Within r²SCAN, interstitial H in amorphous In-Ga-Zn oxide (In:Ga:Zn = 4:1:1) (174-atom sample no. 6) (remark: a learned potential made the glass; not checked against measurements; the RPA puts such levels lower in energy; the trap may ionise in a larger cell) is found to have a (+1/-1) charge transition level below the conduction band minimum, between the most stable site of each charge state of -0.74 eV.
interstitial H in amorphous InGaZnO4 of low density (4.75 g/cm³) (168-atom sample no. 5) was studied in r²SCAN (remark: a learned potential made the glass; not checked against measurements; the RPA puts such levels lower in energy), where its position of the (+1/-1) defect level below the bottom of the conduction band (energetically most favourable site for each charge, hydride centres only at -1) equals -0.60 eV and its (+1/-1) charge transition level below the conduction band minimum, between the most stable site of each charge state equals -0.55 eV.
Within HISS, interstitial O in amorphous In-Ga-Zn oxide (In:Ga:Zn = 5:1:6) (at a site where it rests at charge 0 as a peroxide ion, with O bonded to Zn at 2.15 Å, In at 2.26 Å, Zn at 2.45 Å, and O bonded to Zn at 2.01 Å, In at 2.23 Å, Ga at 2.32 Å) (remark: a learned potential made the glass; not checked against measurements, and a related check on crystals missed; one site in one model) is found to have a (-2/0) CTL below the CBM of 0.76 eV and a (-2/0) CTL above the VBM of 2.26 eV.
Within HISS, nitrogen substituting for oxygen in amorphous indium gallium zinc oxide (In:Ga:Zn = 1:2:1) (oxygen site, nearest neighbors in the defect-free cell: Zn 1.99 Å, In 2.16 Å, Ga 2.18 Å, In 2.23 Å) (remark: a learned potential made the glass; not checked against measurements, and a related check on crystals missed; one site in one model) is found to have a (-1/+1) CTL below the CBM of 1.81 eV and a (-1/+1) CTL above the VBM of 1.81 eV.